| crystal | symmetry | case | functional | work function [eV] |
|---|---|---|---|---|
| Ni2B2O | I4/mmm, tetragonal | (1 0 1) facet, without spin polarization | DFT-PBE | 4.26 |